Computed values

Formula	Space group	Case	Functional	Remark	Result	experiment
CuAu-ordered Ga$_{0.5}$Al$_{0.5}$N	-	-	HSE06	-	calculated least direct gap 4.17 eV; calculated band gap with spin-orbit coupling 4.16 eV	-
Ag$_{2}$MgGeTe$_{4}$	I$\bar{4}$	temperature: 300	Boltzmann equation in r2SCAN	-	mean lattice thermal conductivity at 300 K by the Boltzmann equation in r2SCAN 1.06 W/(m K); lattice thermal conductivity in its worst direction at 300 K by the Boltzmann equation in r2SCAN 1.06 W/(m K); ratio of the best direction's lattice thermal conductivity to the worst's at 300 K by the Boltzmann equation in r2SCAN 1.00; mean width of the phonons, as a share of their frequency, at 300 K by the Boltzmann equation in r2SCAN 4.00 %; share of the lattice thermal conductivity that is tunnelling between modes at 300 K by the Boltzmann equation in r2SCAN 7.43 %	-
Nb$_{2}$V$_{4}$O$_{9}$	Pbcn	-	r2SCAN+U	-	calculated least direct gap 1.15 eV	-
Ag$_{6}$Ge$_{4}$Si$_{4}$BP$_{13}$	I$\bar{4}$	-	r2SCAN	-	energy of formation -0.11 eV per atom	-
AgBi$_{5}$S$_{8}$	C2/m	temperature: 600, bands: hse06, carriers: holes, doping: 19	AMSET without the carriers' screening of phonons (r2SCAN's bands fitted to HSE06's, with spin-orbit coupling)	-	Seebeck coefficient with 10¹⁹ holes per cm³ at 600 K by AMSET 323 μV/K; peak power factor with holes at 600 K by AMSET 5.2 μW/(cm K²); peak power factor with holes at 600 K by AMSET along the best axis 6.8 μW/(cm K²); ratio of the best axis's peak power factor with holes at 600 K by AMSET to the worst axis's at that doping 1.9; peak figure of merit with holes at 600 K for an assumed lattice 0.23	-
Cu$_{3}$Ag$_{3}$Sn$_{4}$Ge$_{6}$P$_{12}$	R3m	-	HSE06	-	energy of formation -0.07 eV per atom	-
Rb$_{2}$TlP$_{7}$	Cc	-	r2SCAN+rVV10	-	shear modulus 7 GPa; Young's modulus 17 GPa	-
MnPdO$_{4}$	P2$_{1}$2$_{1}$2	-	HSE06	-	energy of formation -0.89 eV per atom	-
K2MgZnH2F4	I4/mmm	-	r2SCAN+rVV10	-	energy of formation -2.28 eV per atom	-
Mg$_{3}$Sn	Pm$\bar{3}$m	-	r2SCAN, from the optical spectrum	-	plasma energy of the free electrons 6.91 eV	-
La$_{2}$O$_{3}$	R$\bar{3}$c	temperature: 300	HSE06	-	lattice thermal conductivity along c at 300 K by the Boltzmann equation in HSE06 4.79 W/(m K)	-
Li$_{4}$MgZn$_{12}$Al$_{12}$	I$\bar{4}$3m	-	r2SCAN	-	net moment 0.00 μB per atom	-
BaSr4MgSiTe4	P4/nmm	-	r2SCAN	-	volume 35.8 Å³ per atom	-
YBiTe	P4/nmm	-	r2SCAN+rVV10	-	net moment 0.00 μB per atom	-
B$_{6}$O$_{7}$N$_{5}$H$_{11}$	P2$_{1}$	-	HSE06+D3	-	volume 8.4 Å³ per atom	-
Li2VO3	C2/c	-	r2SCAN+U	the magnetic order is undecided	largest atomic moment 0.73 μB; magnetisation 0.19 T; lead of parallel spins over the best other order 0.0 meV per magnetic atom	-
ordered CdAs$_{0.5}$P$_{0.5}$	P2$_{1}$/c	temperature: 900, bands: hse06, carriers: electrons, doping: 19	phonons at Γ and the response to a field (r2SCAN+rVV10)	-	static permittivity, as AMSET was given it 25.1; polar phonon's effective energy 15 meV	-
CdIn$_{2}$Cl$_{6}$	R3	-	r2SCAN+rVV10	-	volume 27.5 Å³ per atom	-
2H-AuAlO$_{2}$	P6$_{3}$/mmc	temperature: 300, grain: 20	Boltzmann equation in r2SCAN	-	mean lattice thermal conductivity at 300 K by the Boltzmann equation in r2SCAN 38.19 W/(m K); lattice thermal conductivity in its worst direction at 300 K by the Boltzmann equation in r2SCAN 35.19 W/(m K); ratio of the best direction's lattice thermal conductivity to the worst's at 300 K by the Boltzmann equation in r2SCAN 1.13; mean width of the phonons, as a share of their frequency, at 300 K by the Boltzmann equation in r2SCAN 0.79 %; share of the lattice thermal conductivity that is tunnelling between modes at 300 K by the Boltzmann equation in r2SCAN 0.57 %; mean lattice thermal conductivity in r2SCAN at 300 K in grains of 20 nm 12.3 W/(m K)	-
GaZrNbO6	I-4	-	r2SCAN	-	shear modulus 92 GPa; Young's modulus 236 GPa	-
RaMnO3	P63/mmc	temperature: 300	Boltzmann equation in r2SCAN	without scattering by spins	mean lattice thermal conductivity at 300 K by the Boltzmann equation in r2SCAN 17.74 W/(m K); lattice thermal conductivity in r2SCAN at 300 K in the worst direction 3.15 W/(m K); ratio of the lattice thermal conductivity in r2SCAN at 300 K in the best direction to that in the worst 14.9	-
Ti$_{2}$NbB$_{6}$	P6/mmm	-	PBEsol	-	resistivity at 300 K of a square wire 8 nm wide 16.8 μΩ cm	-
Zn$_{3}$GaO$_{4}$	I$\bar{4}$2m	-	linear response in r2SCAN	-	electron-phonon coupling λ 0.30	-
GdNiO2	C2/m	-	r2SCAN+U	-	volume 16.1 Å³ per atom	-
La$_{3}$CuO	Pnma	spin-orbit: if heavy	r2SCAN	-	phonon-limited resistivity at 300 K along the best direction in r2SCAN, with any correction for spin-orbit coupling 127.94 μΩ cm; ratio of the highest to the lowest resistivity by direction in r2SCAN, with any correction for spin-orbit coupling 1.37; phonon-limited resistivity at 77 K by Ziman's formula in r2SCAN, with any correction for spin-orbit coupling 31.67 μΩ cm; rise of the phonon-limited resistivity with temperature at 300 K in r2SCAN, with any correction for spin-orbit coupling 0.345 % per K; Drude lifetime of the electrons at 300 K in r2SCAN, with any correction for spin-orbit coupling 7.7 fs; plasma energy in r2SCAN, with any correction for spin-orbit coupling 2.06 eV	-
VOF$_{3}$	R$\bar{3}$	-	DD-r2SCANH	-	calculated band gap 8.66 eV	-
ThGe	Cmcm	-	r2SCAN	-	density 9.70 g/cm³; cohesive energy 5.71 eV/atom; states at Fermi level 0.395 per eV per atom	ThGe (Fm-3m): density 9.17 g/cm³ (theoretical)
HoHCl2	P63/mmc	-	r2SCAN+rVV10	-	shear modulus 21 GPa; Young's modulus 52 GPa	-
TiB$_{4}$	Immm	wavelength: 350, thickness: 10	PBEsol, from the optical spectrum	-	plasma energy of the free electrons 4.43 eV	-
HfCu4Si2	P42/mnm	(201) surface	r2SCAN	-	work function 4.60 eV	-
ZnGe$_{2}$Se	Pmn2$_{1}$	-	G0W0 with spin-orbit coupling	-	calculated band gap 1.21 eV	-
Fe$_{6}$Ga$_{2}$GeAsTe$_{6}$	P3m1	-	r2SCAN	-	energy of formation -0.15 eV per atom	-